Crystal; Symmetry; System; Theory; Remark; Smallest-magnitude principal value of the ¹⁷O hyperfine tensor [MHz]; ¹⁷O HFC principal value Aii (second largest in magnitude) [MHz]; ¹⁷O principal hyperfine coupling constant (largest in magnitude) [MHz]; Core contribution to the ¹⁷O Fermi contact term [MHz]
alpha-quartz silica; P3₂21; H in an interstitial position adjacent to H in an interstitial position, charge -1, spin 1/2, about C2 symmetry, nucleus: O with 2 Si at 1.58 to 1.69 Å, 2.61 Å from the atom with the most spin, mean of 2 alike; HSE06; this charge is never the stable one; -2.53; -2.78; -13.4; 2.70
m-hafnium oxide; -; Co-for-Hf substitution, charge +1, spin 1, about C1 symmetry, nucleus: O with 3 Hf at 2.04 to 2.17 Å, 4.01 Å from the atom with the most spin; HSE06; "a lower, rearranged state exists; the ground state is unsure"; -0.46; -0.63; -10.9; 2.76